DFT-PBEsol gives FeRh₅Ga₄ in P4/mmm a speed of sound (shear waves, polycrystal) of 2.716 km s⁻¹ and a θ_D from the mean sound velocity of 382.9 K.
DFT-PBEsol gives YCuO₃ in Pbcm a speed of sound (shear waves, polycrystal) of 3.409 km s⁻¹ and a θ_D from the mean sound velocity of 496.6 K.
PET-OMat-S (machine-learned potential) predicts that Hf5ZrAl2C2 in Amm2 has a speed of sound (shear waves, polycrystal) of 2.895 km s⁻¹ and a θ_D from the mean sound velocity of 368.3 K.
PET-OMat-S (machine-learned potential) gives Ag₂AlGaSSe₃ in P1 a speed of sound (shear waves, polycrystal) of 1.914 km s⁻¹ and a θ_D from the mean sound velocity of 220.3 K.
DFT-PBEsol gives Co₃Pt₅ in P4/mmm a speed of sound (shear waves, polycrystal) of 2.583 km s⁻¹ and a θ_D from the mean sound velocity of 361.0 K.
MACE-MPA-0 (machine-learned potential) gives Cu3NiTe2Se2 in Cmm2 a speed of sound (shear waves, polycrystal) of 1.094 km s⁻¹ and a θ_D from the mean sound velocity of 127.7 K.
SevenNet-l3i5 (machine-learned potential) gives BaAu₃TlIn₂ in Pm a speed of sound (shear waves, polycrystal) of 0.954 km s⁻¹ and a θ_D from the mean sound velocity of 108.5 K.
DFT-PBEsol gives TaCo₄Al₃ in I4/mmm a speed of sound (shear waves, polycrystal) of 3.547 km s⁻¹ and a θ_D from the mean sound velocity of 512.8 K.
DFT-PBEsol gives Co₄PdNi in P-6m2 a speed of sound (shear waves, polycrystal) of 3.319 km s⁻¹ and a θ_D from the mean sound velocity of 492.3 K.
PET-MAD-S 1.6 (machine-learned potential) gives AgAuCu12Ga2 in Imm2 a speed of sound (shear waves, polycrystal) of 2.147 km s⁻¹ and a θ_D from the mean sound velocity of 308.2 K.
HISS predicts that Ti₅V₃N₂ in I4/mmm has a speed of sound (shear waves, polycrystal) of 4.877 km s⁻¹ and a θ_D from the mean sound velocity of 683.2 K.
PET-MAD-S 1.6 (machine-learned potential) predicts that Ga₂SeSTe in Cc has a speed of sound (shear waves, polycrystal) of 2.118 km s⁻¹ and a θ_D from the mean sound velocity of 231.3 K.
PET-MAD-S 1.6 (machine-learned potential) predicts that Y₃ScGeBiTe₂ in Pm has a speed of sound (shear waves, polycrystal) of 2.407 km s⁻¹ and a θ_D from the mean sound velocity of 260.6 K.
DFT-PBEsol predicts that AgHg₂GaSe₃S in Cm has a speed of sound (shear waves, polycrystal) of 1.557 km s⁻¹ and a θ_D from the mean sound velocity of 177.0 K.
DFT (r2SCAN) gives NiPdPt6Ge4 in Pm a speed of sound (shear waves, polycrystal) of 1.290 km s⁻¹ and a θ_D from the mean sound velocity of 175.8 K.
Stillinger-Weber (force field) predicts that Cd2Zn3TeSSe3 in Pm has a speed of sound (shear waves, polycrystal) of 2.400 km s⁻¹ and a θ_D from the mean sound velocity of 272.2 K.